Calculated properties

[DLPNO-CCSD(T)/CBS//B3LYP-D4 plus ωB97M-V/SMD solvation] reaction CH3C(O)OOH + GeF(OH)(GeH3)2 → CH3COOH + GeF(OH)(GeH3)(OGeH3) in aqueous solution, 1 M undissociated species in pure water, implicit solvent only (remark: checked against only a few measurements): ΔG_rxn at 25 °C = -383.8 kJ mol⁻¹